crystal & space group & case & method & remark & result \\
\hline
Cd1 Ni1 Sn1 Zn1(11$\bar{2}$0) & P3m1 & 4.2 Å thick layer & DFT-PBEsol & doubtful & near-Fermi-level density of states (DOS, window half-width ≈ 0.2 eV) 0.437 states/eV per atom \\
Pd1 Si2 Ti1(010) & P2$_{1}$/m & 5.3 Å thick layer & DFT-PBEsol & - & near-Fermi-level density of states (DOS, window half-width ≈ 0.2 eV) 0.644 states/eV per atom \\
C40 VSi$_{2}$(0001) & P6$_{2}$22 & 4.2 Å thick layer & RPBE & - & near-Fermi-level density of states (DOS, window half-width ≈ 0.2 eV) 0.787 states/eV per atom \\
Fe1 Ni1 Pd1(010) & Imm2 & 3.5 Å thick layer & BLYP & - & near-Fermi-level density of states (DOS, window half-width ≈ 0.2 eV) 1.241 states/eV per atom; spin polarisation near the Fermi level -76.32 %; largest on-site spin moment 3.134 μ_B \\
bcc Fe & Im-3m & (111) surface, 9.0 Å film & DFT-PBE & - & near-Fermi-level density of states (DOS, window half-width ≈ 0.2 eV) 1.162 states/eV per atom; spin polarisation near the Fermi level 3.17 %; largest on-site spin moment 2.787 μ_B \\
L12 Ag$_{3}$In(111) & - & 7.2 Å thick layer & DFT-PBEsol & - & near-Fermi-level density of states (DOS, window half-width ≈ 0.2 eV) 0.464 states/eV per atom \\
TaW & - & (100) film, about 11 Å thick, with Mo for the outermost Ta & DFT (r2SCAN) & - & near-Fermi-level density of states (DOS, window half-width ≈ 0.2 eV) 1.252 states/eV per atom \\
Co1 Fe3 Ni1 Pd1(010) & Amm2 & 7.4 Å thick layer & r²SCAN+rVV10 & - & near-Fermi-level density of states (DOS, window half-width ≈ 0.2 eV) 0.830 states/eV per atom; spin polarisation near the Fermi level -64.80 %; largest on-site spin moment 3.222 μ_B \\
B1 Co1 Fe1(110) & Fmmm & 7.2 Å thick layer & DFT-PBE & - & near-Fermi-level density of states (DOS, window half-width ≈ 0.2 eV) 0.763 states/eV per atom; spin polarisation near the Fermi level -37.57 %; largest on-site spin moment 2.742 μ_B \\
Cr3 S4(001) & C2/m & 15.5 Å thick layer & DFT-PBEsol & not the ground state & near-Fermi-level density of states (DOS, window half-width ≈ 0.2 eV) 0.517 states/eV per atom; spin polarisation near the Fermi level 21.64 %; largest on-site spin moment 2.602 μ_B \\
Al2 Cu1 & C2/m & - & r²SCAN+rVV10 & - & near-Fermi-level density of states (DOS, window half-width ≈ 0.2 eV) 0.274 states/eV per atom \\
Cu1 Ta1(11$\bar{2}$0) & R$\bar{3}$m & 5.6 Å thick layer & WC & - & near-Fermi-level density of states (DOS, window half-width ≈ 0.2 eV) 0.918 states/eV per atom \\